Simulation summary

WC gives filled beta-Mn-type Mo₃Ni₂N a density of states within about 0.4 eV of the Fermi level of 0.644 states/eV per atom.
HSE06 predicts that a neutral Ge vacancy (site 1 of 3) in Sr2Ir3AgGe4 (space group C222) (30-atom cell) has a density of states within about 0.4 eV of the Fermi level of 0.470 states/eV per atom.
r2SCAN+SOC gives the point defect Bi_Cu in distrontium cuprate (space group No. 71) (1 out of 5) (remark: doubtful: the average over energy may be far from the value at the Fermi level itself, and can even change the other way) a density of states within about 0.4 eV of the Fermi level of 0.149 states/eV per atom.
optPBE-vdW predicts that the point defect V_Ge⁰ (site 3 of 3) in Ge₅Si₂C (space group No. 35) (supercell of 32 atoms) has a density of states within about 0.4 eV of the Fermi level of 0.253 states/eV per atom.
SOGGA predicts that the point defect V_Pd⁰ (site 3 of 5) in ZrPd₁₂Bi₃ (space group No. 123) (supercell of 32 atoms) (remark: doubtful: the average over energy may be far from the value at the Fermi level itself, and can even change the other way) has a density of states within about 0.4 eV of the Fermi level of 0.535 states/eV per atom.
optB88-vdW gives HfPd₂Ag (space group No. 123) a density of states within about 0.4 eV of the Fermi level of 0.359 states/eV per atom.
r2SCAN+rVV10 predicts that the point defect V_Y⁰ (16-fold site) in Y₄Ni₂InSn₄ (space group No. 2) (supercell of 33 atoms) has a density of states within about 0.4 eV of the Fermi level of 0.492 states/eV per atom.
HSE12s gives the point defect V_Al⁰ (12-fold site) in Ca₂Ga₂Al₅ (space group No. 123) (supercell of 36 atoms) a density of states within about 0.4 eV of the Fermi level of 0.287 states/eV per atom.